First-principles data

Compound, Space group, Case, Theory, Remark, Result
ordered AlP₀.₅As₀.₅(112̄0) surface, P3m1, t_film = 7.9 Å, r2SCAN meta-GGA, -, ionization potential 5.94 eV
Mn₂CoNiP₂, P2₁/m, -, r2SCAN meta-GGA, -, DOS near E_F (about ±0.4 eV) 0.458 states/eV per atom; degree of spin polarisation around E_F -25.90 %; largest atomic spin magnetic moment 2.906 μB
β-MoSi2, P6222, "V substituting for Mo, 16.7% V", DFT (PBEsol), doubtful, total spin moment per cell 0.306 μB; largest atomic spin magnetic moment 0.152 μB
SiP, -, "As substituting for P (site 2 of 3) in a sheet, 1 in 18", MACE-MPA-0 (machine-learned potential), -, substitutional energy 0.02 eV